First-principles data

Formula; Space group; Theory; Cell volume per atom [Å^3/atom]
Co7Pt24Si; Pm-3m; r²SCAN; 14.5